Computed values

Compound & Case & Method & Remark & Harmonic vibrational frequency [cm^-1] \\
\hline
SiO$_{2}$(101) (α-cristobalite, 4.9 single silanols/nm²) & band of the S-H stretch of SH bonded to Hf (one mode per cell) at the reacting site after the step O-HfI3* + H2S → O-HfI2(SH)* + HI (earlier: HfI4 binds at O-H and loses I as HI), 1.6 nm² cell & PBEsol & such values missed their lab check in r2SCAN+rVV10; the product may have lower forms & 2564 \\